Compound & Symmetry & Case & Method & Result & expt. \\
\hline
L12 Ni$_{3}$Pt & No. 221 & at 4 GPa & PBEsol & total magnetic moment per atom 0.6 Bohr magnetons per atom & Ni3Pt (Cu3Au type (L1_2), ordered, Pm-3m) at ambient pressure: saturation moment per atom 0.38 μB (annealed, ordered; extrapolated to 0 K) \\
MnCoNi6 & P4/mmm & -1.5% uniaxial strain along [001] & PBE & calculated bandgap energy 0.0 eV & - \\
hafnium zirconium chromium nitride HfZrCrN$_{3}$ & No. 156 & under uniaxial strain of +0.75% in the [1$\bar{1}$00] direction & HSE06 & total magnetic moment per atom 0.0 Bohr magnetons per atom & - \\
B1 potassium bromide & - & at 4 GPa & r2SCAN & cell parameter a 6.254 Å; volumetric mass density 3.232 g cm⁻³; average nearest-neighbor distance 3.127 Å; shortest Br–neighbor distance in the first coordination shell 3.127 Å; distance from bromine to the furthest atom in its first coordination sphere 3.127 Å; volume strain ε$_{V}$ -15.24 % & KBr (NaCl type, Fm-3m) at ambient pressure: density 2.75 g/cm³ (293 K, X-ray); KBr (rock salt, Fm-3m) at ambient pressure: a = 6.599 Å \\
LaPtAl$_{3}$ intermetallic & No. 107 & - & rev-vdW-DF2 & heat of formation -0.9 eV per atom & - \\
body-centered cubic ruthenium & - & - & LDA & density of states N(E) averaged over approximately E$_{F}$ ± 0.2 eV 1.856 states/eV per atom; ⟨v$_{F}$⟩ 3.872 10⁵ m/s; ΔE vs. FCC 564.9 meV/atom & - \\
FeCo$_{6}$Pt intermetallic & No. 123 & (110) plane strained biaxially by -1.5% & revPBE & calculated bandgap energy 0.0 eV & - \\
ordered W$_{0.5}$Mo$_{0.5}$Se$_{0.5}$Te$_{1.5}$ & No. 156 & (0001) plane strained biaxially by -0.75% & HSE06@PBE & calculated bandgap energy 1.1 eV & - \\